Simulation summary

CrSn(PO4)2 [P21/m]; r²SCAN+U; compression modulus 42 GPa
CdIBr [R3m]; r²SCAN+rVV10; compression modulus 20 GPa
Cu7RuV8O32 [P1]; r²SCAN+U+rVV10; compression modulus 98 GPa
MnNi7 [Fm-3m]; r2SCAN meta-GGA; compression modulus 204 GPa
Ti2VO5 [C2/c]; r2SCAN meta-GGA; compression modulus 197 GPa
K2MgMo2O8·2H2O [P-1]; r²SCAN+rVV10; compression modulus 40 GPa
ScZr3Sb2 [P4/nmm]; r2SCAN meta-GGA; compression modulus 98 GPa
Si3AsTe6 [P21/m]; r²SCAN+rVV10; compression modulus 27 GPa
Hf3Ge [P42/n]; DFT (PBEsol); compression modulus 132 GPa
CaAg2Se2 [P-3m1]; r2SCAN meta-GGA; compression modulus 57 GPa
Ta2NbTe6 [C2/m]; r²SCAN+D4; compression modulus 37 GPa
TaNb4C4 [I4/m]; r2SCAN meta-GGA; compression modulus 262 GPa